First-principles data

At the HSE level, the S_O–Cu_Zn complex in zincite (ZnO) (charge +2, spin 1/2, about C1 symmetry, nucleus: Cu with 2 O at 1.82 Å, 1 S at 2.18 Å and 2 Zn at 2.59 to 2.72 Å, part of the defect and with the most spin) (remark: transition-metal guests' couplings missed their lab check; much of the isotropic part may be the PAW potential's error; the orbital term is left out, and may be large) shows a ⁶³Cu isotropic hyperfine constant of -95.8 MHz. According to PBEsol on HSE06 geometries, the Cuᵢ defect in diamond cubic Si (charge 0, spin 1/2, about Td symmetry, nucleus: Cu with 10 Si at 2.42 to 2.76 Å, part of the defect and with the most spin) (remark: transition-metal guests' couplings missed their lab check; probably depends on the cell's size) has a ⁶³Cu isotropic hyperfine constant of 1314 MHz and an anisotropic part (A∥ − A_iso)/2 of the ⁶³Cu hyperfine interaction of 0.00 MHz. At the HSE level, Lu on Hf's site next to interstitial Cu in monoclinic HfO2 (space group P21/c) (charge +1, spin 1/2, about C1 symmetry, nucleus: Cu with 4 O at 1.90 to 1.92 Å and 2 Hf at 2.55 Å, part of the defect and with the most spin) (remark: transition-metal guests' couplings missed their lab check; much of the isotropic part may be the PAW potential's error; the orbital term is left out, and may be large) shows a ⁶³Cu isotropic hyperfine constant of -377 MHz.